monoclinic Tm<sub>2</sub>Mn<sub>3</sub>Sb<sub>3</sub>O<sub>14</sub> (space group C2/m, No. 12) was studied in PBE+U (remark: 4f levels left out), where its calculated band gap on the k-point mesh, which may exceed the true gap (0 if below 0.1 eV) equals 1.24 eV.

MnTa2O7 (space group Cm) was studied in DFT-r2SCAN, where its calculated band gap on the k-point mesh, which may exceed the true gap (0 if below 0.1 eV) equals 0.00 eV.